formula & space group & system & theory & remark & result \\
\hline
TaPd9Ga2 & P4/mmm & substitutional mercury on the gallium site, on 1 of 8 sublattice sites & DFT (PBEsol) & - & near-Fermi-level density of states (DOS, window half-width ≈ 0.4 eV) 0.528 states/eV per atom \\
In3PAs2 & P21 & neutral arsenic vacancy (site 2 of 2), simulation box of 24 atoms & DFT (PBEsol) & doubtful: the moment doesn't fit the electron count, so bands are partly filled on this k-mesh & calculated E_LUMO − E_HOMO 0.000 eV \\
antifluorite Mg2Ge & - & substitutional chlorine on the germanium site, on 1 of 16 sublattice sites & MACE-MPA-0 (machine-learned potential) & - & energy of substitution 0.0 eV \\
Mn2CoO6 & - & substitutional technetium on the manganese site in a sheet, on 1 of 8 sublattice sites & r2SCAN meta-GGA & doubtful & energy of substitution 1.3 eV \\
Mg2Rh3In & Cmmm & - & r2SCAN meta-GGA & - & near-Fermi-level density of states (DOS, window half-width ≈ 0.4 eV) 0.451 states/eV per atom \\
WRh2Co & Ama2 & neutral tungsten vacancy, simulation box of 32 atoms & DFT (PBEsol) & - & near-Fermi-level density of states (DOS, window half-width ≈ 0.4 eV) 0.934 states/eV per atom; spin polarisation near the Fermi level -2.62 %; total spin magnetic moment of the cell 1.745 μ_B; largest local spin magnetic moment μ_spin 0.494 μ_B \\
MgZn3S2TeSe & Pm & - & SevenNet-0 (machine-learned potential) & - & Hill shear modulus 18.04 GPa; aggregate Young's modulus Y (VRH) 48.64 GPa; maximum zone-centre vibrational frequency of the computational cell 307.7 cm-1; alloy formation enthalpy from the Pm parent compounds MgZn3S2Te2 and MgZn3S2Se2 -4.843 meV per atom; ν_VRH 0.348; longitudinal sound velocity vl (polycrystalline) 4.269 km s⁻¹ \\
Au3In2Bi(010) & Cmcm & 3.8 Å thick film & HSE06 hybrid DFT & - & calculated band gap 0.0 eV \\
NiAgF2(11-20) & R-3m & 8.7 Å thick film & HISS & - & largest local spin magnetic moment μ_spin 1.806 μ_B \\
Ti3As & I-4 & - & HISS & - & near-Fermi-level density of states (DOS, window half-width ≈ 0.4 eV) 0.448 states/eV per atom \\
Sc3Fe4Ge2Si2 & Immm & - & HSE06 hybrid DFT & not the ground state; doubtful & ΔEf -0.5 eV atom⁻¹ \\
AgCu2PS4 & Pmn21 & substitutional bromine on the sulfur site (site 1 of 3), on 1 of 16 sublattice sites & B1WC & - & calculated E_LUMO − E_HOMO 0.948 eV; total spin magnetic moment of the cell 1 μ_B; largest local spin magnetic moment μ_spin 0.198 μ_B \\